r2SCAN+rVV10 run on V-Mn-Al compound VMnAl₂ (F-43m), (110) slab, 12.4 Å thin film (remark: doubtful) finished: net magnetization = 0.2 μ_B/atom
r2SCAN meta-GGA run on BaMnFeAs₂ (barium manganese iron arsenide) (I-4m2), (100) slab, 7.9 Å thin film (remark: doubtful) finished: net magnetization = 1.4 μ_B/atom
DFT (PBEsol) run on Co3Pd3Ni (R3m), (11-20) surface, 5.2 Å film finished: net magnetization = 1.0 μ_B/atom
DFT (PBEsol) run on Hf2MnAu9 (P4/mmm) finished: net magnetization = 0.4 μ_B/atom